Computed values

Q: What does rev-vdW-DF2 give for the reaction C2H5* → C2H4* + H* on Al-terminated θ-CuAl2(001) precovered with 10.9 N per nm² (1.46 nm² cell) (remark: this method missed its lab check on clean surfaces' barriers; the surface itself rearranges; may include a further rebuilding of the surface)?
A: The activation energy from the adsorbed reactant is 1.45 eV, the E_TS − E(separately adsorbed products) is 0.43 eV and the transition-state destabilisation relative to the clean surface, both energies referenced to the gas (positive = less stable) is 0.46 eV.

Task: estimate the optB88-vdW//rev-vdW-DF2 result for the splitting of adsorbed MoF₃ into adsorbed MoF₂ and one fluorine adatom on the silicon-terminated (101̄1) plane of hexagonal MoSi₂ (remark: this method puts whole depositions too far uphill; the surface itself rearranges; a bond is so stretched that an adsorbate may be little more than its pieces).
Answer: ΔE of reaction with adsorbates at infinite separation -0.31 eV

Task: estimate the B2GP-PLYP-D3(BJ)//ωB97X-D3(BJ) result for the gas-phase dissociative ionization e⁻ + ZnCl(hmds) → ZnCl + hmds⁺ (rearranged) + 2 e⁻ (hmds: bis(trimethylsilyl)amido) (remark: not checked against measurements).
Answer: thermochemical threshold at 0 K 9.58 eV

Q: What does r²SCAN ΔSCF on HSE06 geometries give for a Si atom (bonded to 2 O at 1.60 to 1.62 Å, 1 H at 1.65 Å and 1 Si at 2.26 Å; bonded to the added H; 0.5 Å into the amorphous SiO2 from the interface) at interstitial H (charge +1; 0.2 Å into the Si from the interface) in a stack of SiO₂ film on the Si(001) substrate in model 2 (remark: atoms' shifts narrowly missed their lab check; one small model of the interface; includes a wider rearrangement of the stack; atoms move off their sites; the frozen core made Si's shifts 12% too large in test molecules)?
A: The Si 2p core-level shift relative to the same atom in the defect-free structure is 1.03 eV.

Q: What does rev-vdW-DF2 on r²SCAN+rVV10 geometries give for the reaction Si-O + H2O → Si-OH + H-O of one molecule with one Si-O bond in amorphous-phase MgSiO₃ (scission of one typical 1.62 Å bond, first shell of attacked Si: 4 O, of departing O: 1 Si + 2 Mg, O-centered angles involving this bond 98° and 130°) (remark: the same calculation in r2SCAN+rVV10 missed its lab check on reaction energies; a learned potential made the glass; other bonds change too; the search is unsure in glasses with a metal; the attacked bond doesn't fully break)?
A: The energy of reaction from the separated gas molecule and glass, negative when energetically favored is 0.46 eV.

Task: estimate the HSE06 result for zirconium-site rhodium in m-zirconia (minimum-energy configuration at every charge state) (remark: not checked against measurements).
Answer: change in defect formation energy at -1.5% volumetric strain under hydrostatic deformation, charge state -1, Fermi level at the VBM -8 meV, change in defect formation energy at +1.5% volumetric strain under hydrostatic deformation, charge state -1, Fermi level at the VBM 32 meV, E_form(ε_biax = -2%) − E_form(ε_biax = 0), (001) plane, q = -1, E_F = E_V -45 meV, E_form(ε_biax = +2%) − E_form(ε_biax = 0), (001) plane, q = -1, E_F = E_V 80 meV, strain-induced shift in formation energy for charge state q = -1 with E_F at the valence band maximum, uniaxial stress along [100], ε = -1% 37 meV and strain-induced shift in formation energy for charge state q = -1 with E_F at the valence band maximum, uniaxial stress along [100], ε = +1% -33 meV

Task: estimate the r²SCAN on r²SCAN+rVV10 geometries result for an N atom (in N2; bonded to N, and to 3 W of the surface; one of 2 alike) of reacted N2O (split into N2 (on W) and O (on W)) on bare W(110) surface (surface concentration Γ = 0.88 nm⁻²) (remark: other products may be lower).
Answer: net Bader charge of the nitrogen atom in the ground state -0.78 e, q_Bader(N) with the core hole (hole charge included) -0.87 e, ΔN_Bader of the adsorbate (core-hole state minus ground state, overestimates charge transfer) 0.92 and initial-state N 1s CLS range over like atoms (max − min) 0.16 eV

Q: What does TASK give for an O vacancy near the interface of orthorhombic Hf0.5Zr0.5O2(100) on amorphous SiO2 (2.1 Å into the amorphous SiO2 from interface 2, at a site bonded to 2 Si) (remark: one site in one model; not converged with the cell's size; the same calculation in HSE06 missed its lab check)?
A: The disproportionation energy U_eff for 2 D^q → D^(q+1) + D^(q−1), q = +1 is -1.88 eV.